Simulation summary

Calculations on the aqueous-phase HF attack that cleaves the Sn–O bond of the Sn-silicate model cluster SnF3-OSi(OH)3 (3 further explicit waters, etchant at 1 mol/L, a path on which the metal first binds the new group) with PBE0-D3(BJ)/SMD//B3LYP-D4 (remark: this method missed its lab check; the change with temperature is unreliable; the metal has fewer neighbors than in many solids, so may react far more easily than its film; the metal may hold too few waters; ωB97M-V's barriers on metals are below measured ones; forms with a further bridge, which can be much lower, were left out) yield a log10 of the Eyring rate per bond in s⁻¹ (80 °C, 1 mol/L of etchant) of 3.8. With LC-ωPBE-D3(BJ)/SMD//B3LYP-D4, we obtain for the aqueous cleavage of the Si-Br bond of Si(SiH3)3-Br (a cluster model of silicon after a halogen's etch) by OH⁻ (6 further explicit waters, etchant at 1 mol/L, direct path with no adduct) (remark: this method missed its lab check; the change with temperature is unreliable; rough, as its top isn't a saddle) a log10 of the Eyring rate per bond in s⁻¹ (80 °C, 1 mol/L of etchant) of 6.7. Calculations on peroxyacetic acid/HF oxidation of the Si-Si bond in the silicon cluster model Si(SiH3)2F-SiH3, in water (3 further explicit waters, etchant at 1 mol/L, its parts already together, multistep oxidation) with r2SCAN-D4/SMD//B3LYP-D4 (remark: this method missed its lab check; the change with temperature is unreliable) yield a log10 of the Eyring rate per bond in s⁻¹ (80 °C, 1 mol/L of preassociated etchant) of 5.5. With ωB97M-V/C-PCM//B3LYP-D4, we obtain for silicon nitride Si-N scission by OH⁻ with N(CH3)4⁺ (aqueous, cluster model Si(NHSiH3)(NH2)2-NHSiH3) (3 further explicit waters, etchant at 1 mol/L, its parts already together, associative path) (remark: this method missed its lab check; the change with temperature is unreliable; ωB97M-V's Si-N barriers are far below those from measured etch rates) a log10 of the Eyring rate per bond in s⁻¹ (80 °C, 1 mol/L of preassociated etchant) of 1.2. Calculations on the cleavage of the Al–N bond by NH3 in water for the Al(OH)2(H2O)-NHAl(OH)2(H2O) cluster model of AlN (3 further explicit waters, etchant at 1 mol/L, a path on which the metal first binds the new group) with ωB97M-V/C-PCM//B3LYP-D4 (remark: this method missed its lab check; the change with temperature is unreliable; the metal has fewer neighbors than in many solids, so may react far more easily than its film; the metal may hold too few waters; ωB97M-V's barriers on metals are below measured ones; forms with a further bridge, which can be much lower, were left out) yield a log10 of the Eyring rate per bond in s⁻¹ (80 °C, 1 mol/L of etchant) of 4.8. Calculations on the cleavage of the Si–O bond in the oxynitride cluster model Si(NH2)2(OH)–OSiH3 of silicon oxynitride by F⁻ and NH4⁺ in water (3 further explicit waters, etchant at 1 mol/L, its parts already together, associative path) with r2SCAN-D4/SMD//B3LYP-D4 (remark: this method missed its lab check; the change with temperature is unreliable; probably overstates the barrier, as another protonated group would leave first) yield a log10 of the Eyring rate per bond in s⁻¹ (80 °C, 1 mol/L of preassociated etchant) of 2.2. Calculations on the aqueous cleavage of the Si-O bond of Si(CH2OH)(OH)2-OSiH3 (a cluster model of a low-k film or a silane's monolayer) by water (helped by H3PO4) (3 further explicit waters, etchant at 1 mol/L, associative path) with PBE0-D3(BJ)/SMD//B3LYP-D4 (remark: this method missed its lab check; the change with temperature is unreliable) yield a log10 of the Eyring rate per bond in s⁻¹ (80 °C, 1 mol/L of etchant) of 1.2 and a log10 of the Eyring rate per bond in s⁻¹ (160 °C, 1 mol/L of etchant) of 1.2. With LC-ωPBE-D3(BJ)/SMD//B3LYP-D4, we obtain for the Si-Si bond scission of the silicon model cluster SiF3-SiF3 by F⁻ in water (3 further explicit waters, etchant at 1 mol/L, associative path) (remark: this method missed its lab check; the change with temperature is unreliable) a log10 of the Eyring rate per bond in s⁻¹ (80 °C, 1 mol/L of etchant) of 3.3. Calculations on the aqueous oxidation of the Ge-Ge bond of Ge(GeH3)3-GeH3 (a cluster model of germanium) by peracetic acid with HF (3 further explicit waters, etchant at 1 mol/L, its parts already together, one-step oxidation) with PBE0-D3(BJ)/SMD//B3LYP-D4 (remark: this method missed its lab check; the change with temperature is unreliable; B3LYP-D4 and ωB97M-V disagree, so the saddle may be misplaced; ωB97M-V's barriers for Ge and SiGe are far above those from measured etch rates) yield a log10 of the Eyring rate per bond in s⁻¹ (80 °C, 1 mol/L of preassociated etchant) of -7.9. With PBE0-D3(BJ)/SMD//B3LYP-D4, we obtain for the Si–Ge bond-breaking reaction in the etching of SiGe by aqueous HF2⁻ with NH4⁺, modeled by the SiH(GeH3)2-GeH3 cluster (3 further explicit waters, etchant at 1 mol/L, its parts already together, associative path) (remark: this method missed its lab check; the change with temperature is unreliable; ωB97M-V's barriers for Ge and SiGe are far above those from measured etch rates) a log10 of the Eyring rate per bond in s⁻¹ (80 °C, 1 mol/L of preassociated etchant) of -4.1. With r2SCAN-D4/SMD//B3LYP-D4, we obtain for the aqueous cleavage of the Si-N bond of SiF3-N(CH3)SiH3 (a cluster model of SiCN) by HF2⁻ (3 further explicit waters, etchant at 1 mol/L, associative path) (remark: this method missed its lab check; the change with temperature is unreliable; ωB97M-V's Si-N barriers are far below those from measured etch rates) a log10 of the Eyring rate per bond in s⁻¹ (80 °C, 1 mol/L of etchant) of 7.3. Calculations on the oxidation of the Si–Ge bond in SiH(GeH3)(OH)-GeH3 (a cluster model of SiGe) by aqueous H2O2 in the presence of F⁻ (3 further explicit waters, etchant at 1 mol/L, its parts already together, multistep oxidation) with PBE0-D3(BJ)/SMD//B3LYP-D4 (remark: this method missed its lab check; the change with temperature is unreliable; ωB97M-V's barriers for Ge and SiGe are far above those from measured etch rates) yield a log10 of the Eyring rate per bond in s⁻¹ (80 °C, 1 mol/L of preassociated etchant) of 2.6. With ωB97M-V/C-PCM//B3LYP-D4, we obtain for the aqueous cleavage of the Ta-O bond of TaO(OH)2-OTaO(OH)2 (a cluster model of Ta2O5) by H2PO4⁻ (3 further explicit waters, etchant at 1 mol/L, a path on which the metal first binds the new group) (remark: this method missed its lab check; the change with temperature is unreliable; the metal has fewer neighbors than in many solids, so may react far more easily than its film; the metal may hold too few waters; ωB97M-V's barriers on metals are below measured ones; forms with a further bridge, which can be much lower, were left out) a log10 of the Eyring rate per bond in s⁻¹ (80 °C, 1 mol/L of etchant) of 1.4 and a log10 of the Eyring rate per bond in s⁻¹ (160 °C, 1 mol/L of etchant) of 3.4. Calculations on Si(OH)F2–OSi(OH)3 + H2O (aqueous Si–O cleavage assisted by NH3, SiO2 cluster model) (3 further explicit waters, etchant at 1 mol/L, associative path) with LC-ωPBE-D3(BJ)/SMD//B3LYP-D4 (remark: this method missed its lab check; the change with temperature is unreliable) yield a log10 of the Eyring rate per bond in s⁻¹ (80 °C, 1 mol/L of etchant) of 4.4. Calculations on neutral Si–N bond hydrolysis in SiF3–N(CH3)2 (SiCN cluster model) in water (3 further explicit waters, in pure water, associative path) with r2SCAN-D4/SMD//B3LYP-D4 (remark: this method missed its lab check; the change with temperature is unreliable; ωB97M-V's Si-N barriers are far below those from measured etch rates) yield a log10 of the Eyring rate per bond in s⁻¹ (80 °C, in pure water) of 6.1 and a log10 of the Eyring rate per bond in s⁻¹ (160 °C, in pure water) of 6.0. Calculations on the cleavage of the W–O bond by HF in water for the WO2(OH)-OWO2OH cluster model of WO3 (3 further explicit waters, etchant at 1 mol/L, a path on which the metal first binds the new group) with PBE0-D3(BJ)/SMD//B3LYP-D4 (remark: this method missed its lab check; the change with temperature is unreliable; the metal has fewer neighbors than in many solids, so may react far more easily than its film; the metal may hold too few waters; ωB97M-V's barriers on metals are below measured ones; forms with a further bridge, which can be much lower, were left out) yield a log10 of the Eyring rate per bond in s⁻¹ (80 °C, 1 mol/L of etchant) of 6.1.